Calculated properties

MACE-MPA-0 (machine-learned potential) gives tetragonal Al4 Mn1 Rh2 [P4/mmm, no. 123] (on the lattice of MnRh2Cd4) a Hill shear modulus of 30.55 GPa, an isotropic Young's modulus in the Voigt–Reuss–Hill (VRH) scheme of 67.59 GPa, an elastic constant C11 of 80.11 GPa, an elastic constant C12 of -7.93 GPa, an elastic constant C13 of 16.32 GPa and an elastic constant C33 of 48.19 GPa.